First-principles data

At the DFT (r2SCAN) level, MnPt2Al8 (space group Immm) shows a mean Mn Bader volume of 17.0 Å3, a mean Pt Bader volume of 35.4 Å3 and a mean Al Bader volume of 9.9 Å3.

According to DFT (r2SCAN), tetragonal Y2CuGa5 (space group I4mm) has a mean Y Bader volume of 15.8 Å3, a mean Cu Bader volume of 18.1 Å3 and a mean Ga Bader volume of 20.6 Å3.

At the r2SCAN+U level, Ca4Mn2O7 (space group Cmce) shows a mean Ca Bader volume of 11.8 Å3, a mean Mn Bader volume of 8.7 Å3 and a mean O Bader volume of 13.9 Å3.

According to DFT (r2SCAN), monoclinic Ag5Al6 (space group C2/m) has a mean Ag Bader volume of 19.2 Å3 and a mean Al Bader volume of 14.1 Å3.

At the r2SCAN+rVV10 level, triclinic (C6H10N2)Cl2 (space group P-1) shows a mean C Bader volume of 10.4 Å3, a mean H Bader volume of 3.8 Å3, a mean N Bader volume of 12.7 Å3 and a mean Cl Bader volume of 32.2 Å3.

According to DFT (r2SCAN), orthorhombic Ca2CuGe3 (space group Fmmm) has a mean Ca Bader volume of 14.5 Å3, a mean Cu Bader volume of 19.7 Å3 and a mean Ge Bader volume of 26.7 Å3.

At the DFT (r2SCAN) level, triclinic Pd13B2 (space group P-1) shows a mean Pd Bader volume of 15.4 Å3 and a mean B Bader volume of 5.4 Å3.

At the r2SCAN+U level, triclinic Ni2CoV3(PO4)6 (space group P1) shows a mean Ni Bader volume of 10.2 Å3, a mean Co Bader volume of 8.6 Å3, a mean V Bader volume of 6.8 Å3, a mean P Bader volume of 2.8 Å3 and a mean O Bader volume of 14.7 Å3.

According to DFT (r2SCAN), orthorhombic Y3TaB7 (space group Cmcm) has a mean Y Bader volume of 14.0 Å3, a mean Ta Bader volume of 12.8 Å3 and a mean B Bader volume of 11.5 Å3.

According to DFT (r2SCAN), rhombohedral Na4ScNp3S8 (space group R-3m) has a mean Na Bader volume of 9.5 Å3, a mean Sc Bader volume of 10.8 Å3, a mean Np Bader volume of 20.7 Å3 and a mean S Bader volume of 32.3 Å3.

At the r2SCAN+rVV10 level, TlLa3S6 (space group Cmc21) shows a mean Tl Bader volume of 24.4 Å3, a mean La Bader volume of 21.2 Å3 and a mean S Bader volume of 30.2 Å3.

At the DFT (r2SCAN) level, orthorhombic Y4CS3 (space group Cmmm) shows a mean Y Bader volume of 14.8 Å3, a mean C Bader volume of 21.7 Å3 and a mean S Bader volume of 26.8 Å3.

At the DFT (r2SCAN) level, Ta2Nb4C3P3 (space group C2/c) shows a mean Ta Bader volume of 12.0 Å3, a mean Nb Bader volume of 12.1 Å3, a mean C Bader volume of 11.7 Å3 and a mean P Bader volume of 18.6 Å3.

According to DFT (r2SCAN), Ti3P-type La3Ge has a mean La Bader volume of 31.5 Å3 and a mean Ge Bader volume of 34.9 Å3.

At the r2SCAN+rVV10 level, monoclinic C8H14CuO12 (space group P21) shows a mean Cu Bader volume of 9.5 Å3, a mean H Bader volume of 3.4 Å3, a mean C Bader volume of 6.0 Å3 and a mean O Bader volume of 16.2 Å3.

According to DFT (r2SCAN), Nb2Mn3Ir (space group C2/m) has a mean Nb Bader volume of 15.5 Å3, a mean Mn Bader volume of 12.6 Å3 and a mean Ir Bader volume of 21.2 Å3.